First-principles data

| Crystal | Space group | System | Functional | Remark | Result |
|---|---|---|---|---|---|
| isolated Ru adatom on Ir(111) covered with 0.25 ML of C | - | - | transition-state theory on r²SCAN+rVV10 | not checked against measurements; the search for paths was incomplete; the added element's arrangement is assumed; the prefactor is assumed, and may be tenfold off | hopping rate per path in the easiest direction at 25 °C 7.2e-12 s⁻¹; hopping rate per path in the easiest direction at 100 °C 5.8e-07 s⁻¹; hopping rate per path in the easiest direction at 250 °C 0.25 s⁻¹; hopping rate per path in the easiest direction at 400 °C 350 s⁻¹ |
| tetragonal W₅Si₃ | I4/mcm | W5Si3-type structure, in shear on (110) along [1-11], other stresses relaxed | PBEsol | - | true shear stress τ at γ = 1.4% 1.98 GPa; true shear stress τ at γ = 3.5% 4.91 GPa; true shear stress τ at γ = 7% 9.49 GPa; true shear stress τ at γ = 10.5% 13.4 GPa; true shear stress τ at γ = 14% 16.1 GPa; true shear stress τ at γ = 17.5% 17.6 GPa |
| B at the Σ5 (001) twist grain boundary in bcc W | - | interstitial, 1.0 solute atoms per nm² | PBEsol + Landauer transport | the same calculation in r2SCAN missed its lab check on pure metals' clean boundaries; may not be converged | excess specific resistance relative to the clean boundary -0.27 fΩ m²; specific resistance 1.62 fΩ m²; average probability of electron reflection 60.9 %; Landauer conductance per unit area 0.3769 ×10¹⁵ S/m² |
| amorphous Ga₂O₃ | - | O atom (bonded to 4 Ga; 3.14 Å from the defect) at interstitial H (charge +1; as a hydroxyl; nearest metals Ga at 2.3 Å, Ga at 2.6 Å, Ga at 2.7 Å, Ga at 2.7 Å and Ga at 2.9 Å) | LAK on r²SCAN geometries | such values missed their lab check; a learned potential made the glass | ¹⁷O quadrupole coupling C_Q (eQV_zz/h) 1.63 MHz |
| amorphous Si3N4 with 4.3 NH2 and 4.3 NH per nm² | - | etch step (*N)2(*NH)SiF + HF(g) + HF(g) → (*N)2SiF2 + *NH2 + HF(g) (HF breaking the Si-N back bond (to *NH), with a second HF as the proton's relay), at the Si that starts bonded to F at 1.61, N at 1.70, N at 1.78 and N at 1.82 Å, whose 1.70 Å bond breaks, 1.16 nm² cell | transition-state theory on HSE06-D3(BJ)//r²SCAN+rVV10 | r2SCAN+rVV10 missed its lab check on barriers; a higher saddle may lie on the way; a proton is already shared or passed in the adsorbed state; its edge-sharing tetrahedra may be unusually reactive; one patch of a glass that a learned potential made; one site of one small amorphous model; the path runs on past a lower adduct; the products lie above the transition state; the saddle covers only a later part of the step; the surface is metastable, as it has a lower form | log₁₀[k(25 °C)/s⁻¹] for reaction from the adsorbed complex -28.9; log₁₀[k(250 °C)/s⁻¹] for reaction from the adsorbed complex -10.8; log₁₀[k(600 °C)/s⁻¹] for reaction from the adsorbed complex -1.1 |
| aqueous Cd(OH)(H₂O)₂-SH + OH⁻ reaction (Cd–S cleavage, CdS cluster model) | - | 3 further explicit waters, etchant at 1 mol/L, hydrolysis | ωB97M-V/SMD//B3LYP-D4 | this method missed its lab check; includes the metal's uptake of water; the metal may hold too few waters | electronic energy of the pre-reaction complex with respect to the separated reactants -112.5 kJ mol⁻¹; electronic energy of the transition state relative to the separated reactants (Cd-O forms and Cd-S breaks) -44.4 kJ/mol; electronic energy of the post-reaction complex with respect to the separated reactants -49.3 kJ mol⁻¹ |
| elementary step CH₃CH₂OH(ad) → CH₃CH₂O(ad) + H(ad) on acac-modified Ru(0001) (ligand density 2.5 nm⁻²) | - | 1.59 nm² cell, acac: acetylacetonate | harmonic transition-state theory on rev-vdW-DF2 | this method missed its lab check on clean surfaces' barriers; the barrier may be too high, as the path starts above the reactants' lowest state; any barrier to entering the layer is left out | decadic logarithm of the reactive sticking coefficient at 300 °C in the absence of blocking by the layer -3.5 |
| wurtzite GaN | - | Fe-Sn pair (Fe_Ga–Sn_Ga), charge +1, spin 5/2, about Cs symmetry, nucleus: N with 3 Ga at 1.95 Å and 1 Fe at 1.96 Å, 1.96 Å from the atom with the most spin, mean of 2 alike | r²SCAN on HSE06 geometries | - | CQ(¹⁴N) -0.73 MHz; N↑ − N↓ in the atom's Voronoi cell 0.190 electrons |
| ZnO(0001) (wurtzite, hydroxylated, 5.6 bridging OH/nm²) | - | O atom (in C2H7O3Sn; bonded to C and Sn) of the adsorbed product of the step O-Sn(OMe)3* + H2O → O-Sn(OH)(OMe)2* + MeOH (earlier: Sn(OMe)4 monomer binds at O-H and loses OMe as MeOH), coverage 0.92 per nm² | r²SCAN on r²SCAN+rVV10 geometries | the slab has an unscreened polarization field; the product may have lower forms | Bader atomic charge q(O) in the electronic ground state -1.22 e; final-state Bader charge of O, including the core-hole charge -0.71 e; Bader electrons gained by the adsorbate upon core-hole creation (overestimates the charge transfer) 0.23 |
| Re | P63/mmc | Hf on Re's site | PBEsol on r²SCAN geometries | not checked against measurements | solution energy of Hf relative to bulk Hf 0.87 eV |
| cubic C | Fd3̄m | Na on a lattice site (Na_C), net spin 2 μB at charge +1 and 3 μB at charge 0, in a metastable form at charge +1 | HSE06 | may be a broken-symmetry spin state; such values missed their lab check | emission linewidth at 0 K for electron capture by the +1 charge state 0.16 eV; 0 K emission peak width (FWHM) for capture of a VBM hole by the 0 charge state 0.17 eV |
| ligand exchange in water ([Pd(NO₃)(H₂O)₃]⁺ + NO₃⁻ ⇄ [Pd(NO₃)₂(H₂O)₂] + H₂O) | - | ligand, in any protonation state: nitrate | DLPNO-CCSD(T)/CBS//B3LYP-D4 plus ωB97M-V/SMD solvation with no outer waters | the same calculation in ωB97M-V/SMD missed its lab check; the method's mean absolute error on like measurements is 9.5 log units | log10 of the association constant at 25 °C 2.6 |
| near-interfacial V atom occupying one Si site in a stack of SiO₂ on the polar planes of 4H-SiC | - | 1.3 Å into the 4H-SiC from interface 2, the C face, (000-1), of 4H-SiC against SiO2, at a site bonded to 4 C | HSE06 | one site in one model; this method missed its lab check | Fermi-contact term A_iso for V-51, atom of highest spin density, q = -2 -189.0 MHz |
| cyclo[C(CHCH₂)CHCHCHCH]* on NiSi(010), mixed Ni/Si termination, indexed with b < a < c | - | - | RPBE//rev-vdW-DF2 | the same calculation in rev-vdW-DF2 missed its lab check | formation energy with CH₄(g) and H₂(g) as reference states 8.00 eV |
| a-InGaZnO₄ (cooling rate 270 K/ps) | - | O atom (of those within 4 Å) whose 1s level changes most at an O vacancy (charge +2) | r²SCAN with half a core hole | such values missed their lab check; a learned potential made the glass; some sites aren't minima in HSE06; some sites include a lasting rearrangement of the glass | shift of the intensity-weighted mean energy of the oxygen K-edge absorption from the same atom's defect-free value, averaged across 34 sites -0.05 eV; shift in the centre of gravity of the O K-edge absorption with respect to the same atom in the absence of the defect, minimum across 34 sites -0.86 eV; shift in the center of gravity of the O K-edge absorption spectrum relative to the same atom in the defect-free structure, highest value among 34 sites 0.67 eV; SD (1σ) of the shift in O K-edge XANES centroid energy over 34 sites 0.33 eV; first-moment (centroid) shift ΔE of the O K-edge absorption versus the same atom in the defect-free host, mean for the 4 sites coordinated to 2 In and 1 Ga -0.22 eV; first-moment (centroid) shift ΔE of the O K-edge absorption versus the same atom in the defect-free host, mean for the 3 sites coordinated to 2 In and 2 Zn 0.09 eV |
| baddeleyite-type HfO₂ | - | F-Nb pair (F_O–Nb_Hf), charge -1, spin 1/2, on the O site with 3 Hf at a mean 2.08 Å, about C1 symmetry | r²SCAN on HSE06 geometries | this charge is never the stable one | net unpaired spin on all fluorine atoms combined 0.02 electrons; net unpaired spin on all hafnium atoms combined -0.10 electrons; net unpaired spin on all niobium atoms combined 0.94 electrons; net unpaired spin on all oxygen atoms combined 0.14 electrons |
| an extra Rh atom in amorphous Sc2O3 | - | charge +1, Fermi level at mid-gap, mean over cells' lowest sites | r²SCAN+rVV10 on r²SCAN geometries | not checked against measurements; a learned potential made the glass; the glass settled further in some cells | solution energy referenced to bulk Rh 1.82 eV; insertion energy relative to an isolated Rh atom -3.97 eV |
| Al₂O₃/In₀.₅Ga₀.₅As(001) stack (As-terminated substrate) | - | As atom (bonded to 1 As at 2.47 Å, 1 Ga at 2.51 Å and 2 In at 2.65 to 2.68 Å; bonded to the added As; 6.8 Å into the In0.5Ga0.5As from the interface) at As on Ga's site with added H (charge +1; 8.8 Å into the In0.5Ga0.5As from the interface) in a stack | HSE06 ΔSCF | atoms' shifts narrowly missed their lab check; one small model of the interface; the alloy is an ordered stand-in | As 3d binding energy shift referenced to the average in the interior of defect-free In₀.₅Ga₀.₅As 0.65 eV |
| monoclinic ZrO2 | P21/c | Se on O's site, charge -1, spin 1/2, on the O site with 3 Zr at a mean 2.09 Å, about C1 symmetry, nucleus: Zr with 7 O at 2.04 to 2.34 Å and 1 Se at 3.42 Å, 4.03 Å from the atom with the most spin | HSE06 | hardly checked against measurements for such a metal; much of the isotropic part may be the PAW potential's error; the isotropic part is numerically unsure by about 3 MHz; the orbital term is left out, and may be large; the isotropic part lacks core polarization | ⁹¹Zr isotropic hyperfine coupling constant 3.21 MHz |
| non-crystalline In-Ga oxide of metal composition In:Ga = 1:1 | - | In atom (bonded to 5 O; 3.15 Å from the defect) at interstitial H (charge -1; as a hydroxyl; nearest metals Ga at 2.6 Å, In at 2.6 Å, In at 2.6 Å, Ga at 3.1 Å and In at 3.2 Å) | LAK on r²SCAN geometries | such values missed their lab check, which had only other elements; a learned potential made the glass; it may ionize in a larger cell; metals trap two of the electrons, and in HSE06 such forms are almost never as stable as charge +1; includes a lasting rearrangement of the glass | C_Q (e²qQ/h) of ¹¹⁵In 221 MHz |
| Si dangling bond (backed by two Si and one O) with added O near the interface of HfO2/SiO2 on Si(001) | - | 0.6 Å into the Si from interface 1, the upper (001) face of Si against SiO2 | HSE06 | one site in one model; a lower structure may be missing; the passivant also bonds to other atoms; the defect moves or rebonds away from this site; this method missed its lab check | +1/-1 trap level above the silicon valence band edge 0.89 eV |
| pristine cobalt (0001) substrate | - | B atom (bonded to 3 Cl, and to 3 Co of the surface) of intact adsorbed BCl3, coverage 1.19 per nm² | PBEsol ΔSCF on r²SCAN+rVV10 geometries | not checked against measurements; at best metastable, as a reacted form is lower | EB(B 1s) + Φ(adsorbate-free surface) − EB(B 1s of B bonded to 3 Cl in gas-phase BCl₃) -3.12 eV |
| bare α-quartz SiO2(0001), closed by siloxane bridges | - | one impact of a neutral 25 eV Kr atom, incident along the normal, aimed at a point 0.1 Å from the highest Si atom, on a line that passes 1.57 Å from O at the top and 1.51 Å from O 0.1 Å below the top, slab at 0 K, depths below the host's highest atom, negative above it | r²SCAN molecular dynamics | one trajectory, not a mean | E_kin of the projectile at 106.8 fs 0.93 eV; E_kin of the projectile at 147.7 fs 1.06 eV |
| cubic BN | F4̄3m | Be-Be pair (Be_B–Be_B), in its lowest form at each charge | HSE06 | the spin is unsure; not checked against measurements | ε(0/-1) − E_VBM at ΔV/V = -1.5% (hydrostatic) 0.179 eV; ε(0/-1) − E_VBM at ΔV/V = +1.5% (hydrostatic) 0.169 eV; (0/-1) transition level above the valence band maximum under -2% biaxial (001) in-plane strain, for the lowest-energy orientation 0.159 eV; (0/-1) transition level above the valence band maximum under +2% biaxial (001) in-plane strain, for the lowest-energy orientation 0.044 eV; (0/-1) charge transition level above the VBM at -1% strain under uniaxial stress along [110], most favorable defect orientation 0.159 eV; (0/-1) charge transition level above the VBM at +1% strain under uniaxial stress along [110], most favorable defect orientation 0.140 eV |
| hexagonal GeO₂ | - | interstitial In diffusion, path: the lowest for long-range travel along one line, charge +3 | r²SCAN | a rival form or path lies close; an unconfirmed saddle; not checked against measurements | pressure derivative of the migration barrier, dE_m/dP -1.2 Å3; strain derivative of the migration barrier for biaxial strain in the (001) plane (tensile positive) -2 meV/%; minimum strain derivative of the migration barrier over orientations, uniaxial stress along [100] (tensile strain positive) -56 meV/%; highest change in migration barrier per unit tensile strain over all orientations, uniaxial stress along [100] 30 meV/% |
| hexagonal NbB₂ | P6/mmm | bound O–vacancy pair, with the vacancy on the B site,, O next to 1 B | PBEsol on rescaled r²SCAN geometries | not checked against measurements; the real crystal is probably full of vacancies, unlike this ideal one | binding energy Eb between the vacancy and the O interstitial (zero-point vibrations omitted, positive if binding is favourable) 1.16 eV; energy released when the vacancy captures an interstitial O atom (positive if exothermic, with r²SCAN zero-point correction) 1.21 eV |
| ScAl | Pm-3m | free-standing 1.08 nm diameter [100] nanowire, 16 atoms per repeat, as Al8Sc8 | PBEsol on rescaled r²SCAN geometries | not checked against measurements | excess energy with respect to bulk at 0 K 0.720 eV per atom; surface excess energy based on nominal area at 0 K 1.64 J/m² |
| theta-Al₂O₃ | - | F-Mg pair (F_O–Mg_Al), in its lowest form at each charge | HSEsol | not checked against measurements | defect relaxation volume in charge state +1 at EF = E_VBM 6.5 Å3; relaxation volume (charge state +1, electron reservoir at the CBM) 13.7 Å3 |
| amorphous In₂O₃ | - | O atom (of those within 4 Å) whose 1s level changes most at an O vacancy (charge 0) | LAK with a full core hole on r²SCAN geometries | such values missed their lab check; a learned potential made the glass; most sites may ionize in a larger cell; some sites aren't minima in HSE06; some sites include a lasting rearrangement of the glass | O K-edge onset shift relative to the same atom without the defect, averaged over 21 sites -0.31 eV; shift in the O K-edge onset energy relative to the same atom in the defect-free structure, lowest value among 21 sites -0.83 eV; chemical shift of the O K absorption edge onset relative to the same atom with no defect (top of the range over 21 sites) 0.35 eV; 1σ scatter of the energy shift of the O K-edge XAS onset over 21 sites 0.31 eV; per-atom defect-induced shift of the O K-edge onset, averaged over the 8 O sites coordinated by 3 In -0.33 eV; per-atom defect-induced shift of the O K-edge onset, averaged over the 13 O sites coordinated by 4 In -0.30 eV |
| NaCl-type GaN with 12.5% Be and 12.5% Ge substitution on the cation sublattice | - | stress-free, one quasi-random Ga36Be6Ge6N48 cell | r²SCAN+rVV10 | this method missed its lab check | relative energy (wurtzite phase = 0) 865.5 meV per formula unit |
| Ni(tmeda)(C2H5)Cl adsorbed on Al-terminated Ni2Al3(10-11) | - | tmeda: tetramethylethylenediamine | r²SCAN+rVV10//rev-vdW-DF2 | the same calculation in rev-vdW-DF2 missed its lab check; a bond is so stretched that an adsorbate may be little more than its pieces; a pose with a barely broken bond is lower; some starts fell apart, so it may be short-lived | formation energy E_f with respect to solid nickel and gaseous CH₄, NH₃, HCl and H₂ 4.47 eV |
| GaN in the flat-layer P6_3/mmc-type hexagonal structure (planarity imposed), with Zn on 8.33% and Si on 8.33% of cation sites | - | clamped to the wurtzite phase's (0001) plane at 0% biaxial strain, one quasi-random Ga40Zn4Si4N48 cell | LDA | not checked against measurements | lattice constant a 3.138 Å; c 4.952 Å |